DFT results

1. Eu2Cd2As3 in C2/m: r2SCAN+rVV10 average Bader volume of Eu 20.6 Å³, average Bader volume of Cd 21.0 Å³, average Bader volume of As 30.0 Å³
2. KLi₃U₂Se₆ in C2/m: r2SCAN+rVV10 abs(m_spin) on U (SOC) 1.82 μ_B, total spin magnetization with SOC 3.76 μB per formula unit
3. MgGaAlF₆ in P312: HSE06 hybrid DFT calculated minimum vertical gap between the valence and conduction bands 6.06 eV, calculated energy gap including spin-orbit interaction 5.87 eV
4. C₆H₉Cl₃N₂O₅Sn in P1̄: r2SCAN+rVV10 shifted to the HSE06 gap long-wavelength limit of the optical refractive index n_∞ 1.66, high-frequency dielectric constant ε_∞ 2.75, n(589 nm) 1.68, optical anisotropy Δn in the long-wavelength limit 0.141, birefringence (λ = 589 nm) 0.152, reciprocal dispersive power 38